When the (11-20) facet of hexagonal IrB3 (iridium boride) (space group P-6m2, hexagonal) (8.7 Å thick film) is calculated with r2SCAN, the surface energy is 1.98 J m⁻². When Rb substituting for K (site 2 of 3) in K3NaCu2P2 (space group Pm) (1 in 12) is calculated with AM05 (remark: doubtful: it includes the strain energy of another functional's geometry), the substitutional energy is 0.16 eV. When a Co-for-Cu substitution (Co_Cu) in orthorhombic La2CuO4 (lanthanum copper oxide) (space group Cmce, orthorhombic) (on 1 of 4 sublattice sites) is calculated with r2SCAN, the spin polarization near the Fermi level is -33.73 %, the M_tot per cell is 2 μ_B and the maximum local spin moment is 2.355 μ_B. When monoclinic Sn2Cr3Se8 (tin chromium selenide) (space group C2/m, monoclinic) is calculated with PBEsol, the density of states N(E) averaged over approximately EF ± 0.4 eV is 0.437 states/eV per atom, the spin polarization near the Fermi level is 33.19 % and the maximum local spin moment is 2.739 μ_B. We ran HISS on the (110) facet of tetragonal Mn2AlSi (manganese aluminum silicide) (space group P4/mmm, tetragonal) (4.1 Å thick film) and found that its magnetic moment is 1.88 μB per atom. When an Au-for-Hg substitution (Au_Hg) in tetragonal intermetallic Ba2Hg (space group I4/mmm, tetragonal) (on 1 of 9 sublattice sites) is calculated with rev-vdW-DF2, the substitutional energy is -0.19 eV. We ran WC on tetragonal intermetallic Ru2IrCuAl2 (space group P4/mmm, tetragonal) and found that its density of states N(E) averaged over approximately EF ± 0.2 eV is 0.995 states/eV per atom. We ran PET-OMat-S (machine-learned potential) on rhombohedral intermetallic Mo2V3Co (space group R-3m, rhombohedral) and found that its formation energy is -0.01 eV atom⁻¹. We ran rev-vdW-DF2 on an ultrathin sheet of monoclinic BiSbSeTe2 (space group Cm, monoclinic) (2-layer) and found that its calculated minimum direct band gap is 0.469 eV. When Heusler FeCo2Ga is calculated with WC, the density of states N(E) averaged over approximately EF ± 0.4 eV is 0.484 states/eV per atom, the spin polarization near the Fermi level is -8.78 % and the maximum local spin moment is 2.740 μ_B. We ran PBEsol on the neutral In vacancy (Vac_In) (site 2 of 2) in rhombohedral MgIn2VO6 (magnesium indium vanadium oxide) (space group R3, rhombohedral) (40 atoms/cell) and found that its density of states N(E) averaged over approximately EF ± 0.4 eV is 0.211 states/eV per atom, its spin polarization near the Fermi level is 48.24 %, its M_tot per cell is 1 μ_B and its maximum local spin moment is 0.549 μ_B. We ran HSE12 on SrCa2Zn2Ga2 (space group R-3m) and found that its calculated band gap is 0.00 eV.